{"formula": "Y2Sn3Te6", "sg": "C2/m, No. 12", "xc": "HSE06", "calculated smallest direct band-gap energy E_g,dir [eV]": 1.31, "calculated energy gap including spin-orbit interaction [eV]": 1.03}
{"formula": "Li2Mg(CO3)2·2H2O", "sg": "P2_1/c, No. 14", "xc": "r2SCAN+rVV10", "calculated smallest direct band-gap energy E_g,dir [eV]": 5.58}
{"formula": "strontium orthogermanate", "sg": "Fddd, No. 70", "xc": "HSE06", "calculated smallest direct band-gap energy E_g,dir [eV]": 5.35}
{"formula": "Cu2Mo4O13", "sg": "P2/c, No. 13", "xc": "HSE06", "calculated smallest direct band-gap energy E_g,dir [eV]": 2.07}